formula & system & method & remark & chemical shift of the Sn 3d5/2 binding energy relative to Sn bonded to 4 N in gaseous Sn(NMe2)4 [eV] \\
\hline
amorphous InGaZnO4 with 6.9 OH per nm² & Sn atom (in C4H13N2OSn; bonded to O and 2 N, and to 3 O of the surface) of the adsorbed product of the step O-Sn(NMe2)3* + H2O → O-Sn(NMe2)2(OH)* + HNMe2 (earlier: Sn(NMe2)4 binds at O-H and loses NMe2 as HNMe2), coverage 0.86 per nm² & HSE06 ΔSCF on r2SCAN+rVV10 geometries & not checked against measurements; one small patch, and a learned potential made the glass; the surface is metastable, as it has a lower form; the product may have lower forms & -0.68 \\